compound  space group  system  method  remark  result  observed
trigonal NaRb$_2$S$_9$Ta$_3$  P$\bar{3}$m1  -  r²SCAN  -  mass per unit volume 4.979 g/cm³; mean NN distance 2.623 Å; unit-cell edge length a 6.858 Å; unit-cell edge length c 8.396 Å; mean distance d$_{avg}$ of the 2 nearest atoms from the S site 2.424 Å  -
NaAgGaAlO4  C2  -  r²SCAN  -  mass per unit volume 4.710 g/cm³; mean NN distance 1.921 Å; unit-cell edge length a 7.132 Å; lattice constant b 24.23 Å; unit-cell edge length c 5.031 Å; conventional unit-cell parameter β 134.8 °  -
tetragonal MgPbSe$_2$  I$\bar{4}$2d  -  HSE06  -  mass per unit volume 4.972 g/cm³; mean NN distance 2.684 Å; unit-cell edge length a 6.500 Å; unit-cell edge length c 12.31 Å; mean distance d$_{avg}$ of the 4 nearest atoms from the Pb site 2.967 Å  -
monoclinic IrNb  P2/m  -  r²SCAN  -  mass per unit volume 14.87 g/cm³; mean NN distance 2.761 Å; unit-cell edge length a 4.879 Å; lattice constant b 2.845 Å; unit-cell edge length c 7.120 Å; conventional unit-cell parameter β 104.8 °  IrNb (L1_0, P4/mmm): density 15.2 g/cm³
rhombohedral AgCuSn$_6$  R$\bar{3}$  -  r²SCAN  -  mass per unit volume 7.452 g/cm³; mean NN distance 2.665 Å; unit-cell edge length a 6.604 Å; unit-cell edge length c 15.64 Å; mean distance d$_{avg}$ of the 6 nearest atoms from the Cu site 2.639 Å  -
rhombohedral GaIn$_7$N$_5$Sb$_3$  R3m  -  r²SCAN  -  mass per unit volume 6.439 g/cm³; mean NN distance 2.239 Å; unit-cell edge length a 3.541 Å; unit-cell edge length c 93.25 Å; mean distance d$_{avg}$ of the 4 nearest atoms from the N site 2.165 Å  -
monoclinic Au$_6$BiIn$_2$  C2/m  -  r²SCAN  -  mass per unit volume 14.66 g/cm³; mean NN distance 2.814 Å; unit-cell edge length a 5.008 Å; lattice constant b 16.55 Å; unit-cell edge length c 4.966 Å; conventional unit-cell parameter β 116.8 °  -
monoclinic Fe$_5$Mn$_2$Pd$_3$  P2/m  -  PBEsol  doubtful  mass per unit volume 9.659 g/cm³; mean NN distance 2.505 Å; unit-cell edge length a 4.485 Å; lattice constant b 2.585 Å; unit-cell edge length c 10.61 Å; conventional unit-cell parameter β 98.25 °  -
orthorhombic Ag$_2$CdPbSSe$_3$  Amm2  -  r²SCAN  -  mass per unit volume 5.972 g/cm³; mean NN distance 2.569 Å; unit-cell edge length a 8.682 Å; lattice constant b 8.602 Å; unit-cell edge length c 11.98 Å; mean distance d$_{avg}$ of the 4 nearest atoms from the Pb site 2.712 Å  -
orthorhombic Co$_2$Cu$_3$Pd$_2$  Imm2  -  PBEsol  -  mass per unit volume 10.19 g/cm³; mean NN distance 2.529 Å; unit-cell edge length a 2.615 Å; lattice constant b 3.590 Å; unit-cell edge length c 18.11 Å; mean distance d$_{avg}$ of the 12 nearest atoms from the Cu site 2.576 Å  -
tetragonal ordered Hf$_{1.5}$Ti$_{1.5}$Ni$_2$Zn  I4mm  I4mm-ordered, unlike-pair fraction 44%  r²SCAN  -  mass per unit volume 9.526 g/cm³; mean NN distance 2.651 Å; unit-cell edge length a 4.229 Å; unit-cell edge length c 20.36 Å  -
monoclinic Cs$_2$F$_4$O$_2$Pu  C2/m  -  PBEsol  -  mass per unit volume 5.766 g/cm³; mean NN distance 2.239 Å; unit-cell edge length a 10.94 Å; lattice constant b 6.557 Å; unit-cell edge length c 4.962 Å; conventional unit-cell parameter β 91.18 °  -
orthorhombic ordered SrHf$_{0.5}$Zr$_{0.5}$P$_2$  Cmmm  P2/m-ordered, unlike-pair fraction 62%  r²SCAN  -  mass per unit volume 5.283 g/cm³; mean NN distance 2.779 Å  -
elpasolite Cl$_6$Cs$_2$NaYb  -  +2.4% biaxial strain parallel to (001)  HSE06  -  mass per unit volume 3.490 g/cm³; mean NN distance 2.849 Å; shortest Cl–X distance (X in the first shell) 2.574 Å; d$_{max}$ from Cl to its first coordination shell 2.902 Å; strain perpendicular to the (001) plane -1.248 %  -
rhombohedral Pt$_3$S$_5$Se  R3  -  r2SCAN+rVV10  -  mass per unit volume 7.928 g/cm³; mean NN distance 2.402 Å; unit-cell edge length a 6.203 Å; unit-cell edge length c 15.54 Å; mean distance d$_{avg}$ of the 6 nearest atoms from the Pt site 2.412 Å  -
tetragonal BiScZn  P4/nmm  -  r²SCAN  -  mass per unit volume 7.484 g/cm³; mean NN distance 2.854 Å; unit-cell edge length a 4.607 Å; unit-cell edge length c 6.676 Å; mean distance d$_{avg}$ of the 9 nearest atoms from the Zn site 3.074 Å  -
monoclinic Al$_6$MoTi  C2/m  -  r²SCAN  -  mass per unit volume 4.193 g/cm³; mean NN distance 2.679 Å; unit-cell edge length a 9.231 Å; lattice constant b 3.775 Å; unit-cell edge length c 7.623 Å; conventional unit-cell parameter β 114.3 °  -
monoclinic Au$_4$Mn$_2$Zn$_3$  C2/m  -  r²SCAN  -  mass per unit volume 12.70 g/cm³; mean NN distance 2.673 Å; unit-cell edge length a 8.443 Å; lattice constant b 4.146 Å; unit-cell edge length c 8.368 Å; conventional unit-cell parameter β 102.5 °  -
tetragonal GeIn$_4$Ti$_5$  P4/mmm  -  r²SCAN  -  mass per unit volume 6.990 g/cm³; mean NN distance 2.894 Å; unit-cell edge length a 2.958 Å; unit-cell edge length c 20.94 Å; mean distance d$_{avg}$ of the 12 nearest atoms from the Ge site 2.817 Å  -
triclinic calcium pyrosulfate (CaS$_2$O$_7$)  P$\bar{1}$  -  PBEsol  -  mass per unit volume 2.131 g/cm³; mean NN distance 1.555 Å; unit-cell edge length a 5.327 Å; lattice constant b 7.388 Å; unit-cell edge length c 9.045 Å; mean distance d$_{avg}$ of the 6 nearest atoms from the Ca site 2.315 Å  -
Tl2CdTe2  P21/m  -  r²SCAN  -  mass per unit volume 6.985 g/cm³; mean NN distance 2.960 Å; unit-cell edge length a 7.205 Å; lattice constant b 4.573 Å; unit-cell edge length c 11.40 Å; conventional unit-cell parameter β 100.7 °  -
triclinic C$_{14}$H$_{10}$N$_4$Se$_4$  P$\bar{1}$  -  r2SCAN+D3(BJ)  -  mass per unit volume 2.589 g/cm³; mean NN distance 1.221 Å; unit-cell edge length a 3.081 Å; lattice constant b 7.996 Å; unit-cell edge length c 14.62 Å; average distance from the Se site to its first coordination shell 1.876 Å  -
monoclinic Hg$_2$Sn$_2$Sr  P2$_1$/m  -  r²SCAN  -  mass per unit volume 8.436 g/cm³; mean NN distance 2.952 Å; unit-cell edge length a 4.853 Å; lattice constant b 4.915 Å; unit-cell edge length c 11.99 Å; conventional unit-cell parameter β 91.42 °  -
cubic GaHf$_4$O$_8$  F$\bar{4}$3m  -1% biaxial strain parallel to (001)  r²SCAN  -  mass per unit volume 7.819 g/cm³; mean NN distance 2.132 Å; shortest O–X distance (X in the first shell) 2.107 Å; d$_{max}$ from O to its first coordination shell 2.332 Å; strain perpendicular to the (001) plane 1.328 %  -
tetragonal ordered Mg$_{0.5}$Hg$_{0.5}$GeAs$_2$  I$\bar{4}$  -  r²SCAN  -  mass per unit volume 5.567 g/cm³; mean NN distance 2.490 Å; unit-cell edge length a 5.962 Å; unit-cell edge length c 11.24 Å; mean distance d$_{avg}$ of the 4 nearest atoms from the Ge site 2.444 Å  -
orthorhombic aluminum tantalate (AlTaO$_4$)  Cmcm  -  r²SCAN  -  mass per unit volume 6.377 g/cm³; mean NN distance 1.852 Å; unit-cell edge length a 5.651 Å; lattice constant b 8.537 Å; unit-cell edge length c 5.871 Å; mean distance d$_{avg}$ of the 4 nearest atoms from the Ta site 1.863 Å  AlTaO4 (alumotantite, Pbcn): density 7.47 g/cm³
monoclinic Cu$_3$PtRuTa  Cc  -  r²SCAN  -  mass per unit volume 13.75 g/cm³; mean NN distance 2.497 Å; unit-cell edge length a 8.409 Å; lattice constant b 4.945 Å; unit-cell edge length c 8.282 Å; conventional unit-cell parameter β 110.5 °  -
monoclinic S$_3$SeSnV  Pm  -  r2SCAN+rVV10  -  mass per unit volume 4.443 g/cm³; mean NN distance 2.451 Å; unit-cell edge length a 5.804 Å; lattice constant b 3.502 Å; unit-cell edge length c 6.341 Å; conventional unit-cell parameter β 90.21 °  -
TiWNiAl5  P2  -  r²SCAN  -  mass per unit volume 6.079 g/cm³; mean NN distance 2.625 Å; unit-cell edge length a 4.862 Å; lattice constant b 5.301 Å; unit-cell edge length c 4.982 Å; conventional unit-cell parameter β 115.2 °  -
orthorhombic AgInSSe$_2$Sr  Cmcm  -  r²SCAN  -  mass per unit volume 5.770 g/cm³; mean NN distance 2.683 Å; unit-cell edge length a 4.091 Å; lattice constant b 13.19 Å; unit-cell edge length c 10.67 Å; mean distance d$_{avg}$ of the 6 nearest atoms from the In site 2.820 Å  -
hexagonal InLaPd  P$\bar{6}$m2  -  r²SCAN  -  mass per unit volume 7.851 g/cm³; mean NN distance 2.947 Å; unit-cell edge length a 4.742 Å; unit-cell edge length c 3.912 Å; mean distance d$_{avg}$ of the 3 nearest atoms from the In site 2.738 Å  -
KBiSSe  R3m  R3m order with 50% unlike pairs  HSE06  -  mass per unit volume 5.162 g/cm³; mean NN distance 2.952 Å; unit-cell edge length a 8.398 Å; unit-cell edge length c 22.70 Å  -